Compound & Space group & Case & Theory & ΔH$_{f}$ [eV/atom] \\
\hline
Hf$_{26}$Zr$_{13}$BN$_{26}$ & R3, No. 146 & no spin & DFT (r2SCAN) & -1.6 \\
BeAl$_{2}$SiP$_{4}$ & I$\bar{4}$2m, No. 121 & - & DFT (r2SCAN) & -0.6 \\
Ba$_{3}$ZrNb$_{5}$O$_{12}$ (barium zirconium niobium oxide) & P4/nmm, No. 129 & - & DFT (r2SCAN) & -3.0 \\
ZrGe$_{2}$O$_{6}$ & C2/c, No. 15 & - & DFT (r2SCAN) & -2.4 \\
CaSnGeO$_{5}$ & C2/c, No. 15 & - & DFT (r2SCAN) & -2.3 \\
Zr$_{2}$InN (zirconium indium nitride) & P6$_{3}$/mmc, No. 194 & - & r²SCAN+rVV10 & -1.3 \\
SrCoRuO5 & C2/c & - & r²SCAN+U & -1.8 \\
RbGd$_{2}$CuSe$_{4}$ (rubidium gadolinium copper selenide) & Cmcm, No. 63 & - & r²SCAN+rVV10 & -1.7 \\
Na$_{6}$MgCl$_{8}$ Suzuki phase & - & - & r²SCAN+rVV10 & -2.2 \\
Mg$_{2}$ZnAs$_{2}$ (magnesium zinc arsenide) & P3m1, No. 156 & - & DFT (r2SCAN) & -0.6 \\
La-Mg-In compound LaMg$_{4}$In$_{2}$ & P4$_{2}$/mnm, No. 136 & - & DFT (r2SCAN) & -0.3 \\
ordered Ge$_{0.75}$Si$_{0.25}$O$_{2}$ & P3$_{2}$21, No. 154 & - & r²SCAN0 & -2.1 \\
Y$_{15}$SnSi$_{16}$ (yttrium tin silicide) & Cmm2, No. 35 & - & DFT (r2SCAN) & -0.8 \\
CaFeO2 & P-421m & - & hybrid DFT (HSE06) & -2.3 \\
LiBiO3 & R-3 & - & hybrid DFT (HSE06) & -1.1 \\
ZrW$_{7}$S$_{16}$ (zirconium tungsten sulfide) & R3m, No. 160 & - & HSE06+D3 & -0.9 \\
Fe-Rh-Al compound FeRh$_{6}$Al$_{3}$ & P2$_{1}$/m, No. 11 & - & DFT (r2SCAN) & -0.7 \\
Cu$_{16}$Cd$_{7}$ZnO$_{32}$ (copper cadmium zinc oxide) & I$\bar{4}$, No. 82 & - & r²SCAN+U & -0.8 \\
Sr24CrHf3O32 & P4/mmm & - & DFT (r2SCAN) & -3.1 \\
cesium hexafluoroantimonate & R$\bar{3}$, No. 148 & - & DFT (r2SCAN) & -2.8 \\
Sc$_{2}$PtSi (scandium platinum silicide) & Fm$\bar{3}$m, No. 225 & - & DFT (r2SCAN) & -0.9 \\
La-Ni-In compound La$_{5}$Ni$_{6}$In$_{11}$ & Cmmm, No. 65 & - & DFT (r2SCAN) & -0.5 \\
Zr16B & P-3m1 & no spin & DFT (r2SCAN) & 0.0 \\
quaternary Heusler MnCoRhSn & F$\bar{4}$3m, No. 216 & - & DFT (r2SCAN) & -0.4 \\
Sc11Ga20CrO48 & P1 & - & DFT (r2SCAN) & -2.6 \\
Sc$_{2}$Zr$_{3}$N$_{4}$ (scandium zirconium nitride) & C2/m, No. 12 & - & r²SCAN+rVV10 & -1.9 \\
ScMgB (scandium magnesium boride) & P$\bar{3}$m1, No. 164 & - & r²SCAN+rVV10 & -0.5 \\
Sb$_{3}$Te & Cmcm, No. 63 & - & r²SCAN+rVV10 & 0.0 \\
CaGeN & P4/nmm & - & r²SCAN+rVV10 & -0.8 \\
Hf$_{2}$AlSi (hafnium aluminum silicide) & Amm2, No. 38 & - & DFT (r2SCAN) & -0.7 \\
Ho$_{3}$CO$_{2}$ & C2/c, No. 15 & - & DFT (r2SCAN) & -2.5 \\
PbTe$_{8}$Se$_{7}$O$_{32}$ & P1, No. 1 & - & r²SCANh & -0.9 \\